{"formula": "gallium oxide", "sg": "R-3c", "case": "corundum-type, [2-1-10] tensile loading, remaining stresses kept at zero", "xc": "DFT-r2SCAN", "remark": "past the first instability in r2SCAN", "distance between the Ga-O neighbours that the load stretches most (at 11.6% tensile strain) [Å]": 2.355, "distance between the Ga-O neighbours that the load stretches most (at 12.1% tensile strain) [Å]": 2.378, "distance between the Ga-O neighbours that the load stretches most (at 12.5% tensile strain) [Å]": 2.408, "distance between the Ga-O neighbours that the load stretches most (at 13.1% tensile strain) [Å]": 2.462, "distance between the Ga-O neighbours that the load stretches most (at 13.8% tensile strain) [Å]": 2.536, "distance between the Ga-O neighbours that the load stretches most (at 15% tensile strain) [Å]": 2.660}